Simulation summary

With PBEsol, we obtain for CaIn2O4 (space group Fd-3m) a shear modulus (Hill average) of 39.12 GPa, a Young's modulus (Hill average) of 106.8 GPa, an elastic constant C11 of 160.3 GPa, an elastic constant C12 of 116.7 GPa and an elastic constant C44 of 57.84 GPa. Calculations on Zn2SnSiO6 (space group R3) (biaxially strained by +1.2% in the (11-20) plane) with PBEsol yield an energy relative to the unstrained cell of 3.079 meV/atom and a mean in-plane stress, positive in tension of 4.109 GPa. Calculations on Ta2V3Al (space group R-3m) with BEEF-vdW yield a computed band gap of 0.00 eV. Calculations on YNaSTe (space group Cmmm) with r2SCAN-L yield a formation energy of -1.72 eV/atom. With r²SCAN, we obtain for ordered Pt5Sn0.5Ge0.5 (space group P-1) a volume of 15.7 Å³/atom. With HSE06, we obtain for ZnGe2O5 (space group C2/c) a computed smallest direct gap of 4.039 eV. With PBEsol, we obtain for NaRhS2 (space group P-3m1) (remark: without LO-TO splitting) a highest zone-center phonon frequency of 327 cm-1. With SCAN+rVV10, we obtain for Mg4IrPtAl2 (space group P-6m2) a volume of 17.2 Å³/atom. With r²SCAN, we obtain for SiSn (space group P-6m2) a volume of 27.1 Å³/atom. With r²SCAN, we obtain for Fe2AlSi (space group P4/mmm) (biaxially strained by -1.2% in the (100) plane) a density of states within about 0.2 eV of the Fermi level of 0.812 states/eV per atom, a mean Fermi velocity of 2.888 10⁵ m/s, an energy relative to the unstrained cell of 4.121 meV/atom and a mean in-plane stress, positive in tension of -5.247 GPa. Calculations on InAl3P3As (space group Pmm2) (+1.5% biaxial strain in the (001) plane) with r2SCAN+D3(BJ) yield a static dielectric constant of 10.4. With optB88-vdW, we obtain for Cu4Sn (space group I4/m) (+1.6% biaxial (001) strain at constant perpendicular cell length) a density of states within about 0.2 eV of the Fermi level of 0.275 states/eV per atom, an energy relative to the unstrained cell of 5.510 meV/atom and a mean in-plane stress, positive in tension of 3.848 GPa. Calculations on La2PdCuGe2 (space group P-6m2) (uniaxial [1-100] strain of +2.4%) with SevenNet-0 (machine-learned potential) (remark: without LO-TO splitting) yield a highest zone-center phonon frequency of 183 cm-1. With PET-OMat-S (machine-learned potential), we obtain for Cs4Cu3Ag (space group Pmm2) (+2% biaxial (001) strain at constant perpendicular cell length) a lowest optical phonon at the zone centre (negative if imaginary) of 17.50 cm⁻¹. With HSE06, we obtain for SrMg4Sc (space group F-43m) a computed band gap of 0.00 eV. Calculations on Na4In2PSb (space group Amm2) with PET-OMat-S (machine-learned potential) (remark: without LO-TO splitting) yield a highest zone-center phonon frequency of 208 cm-1.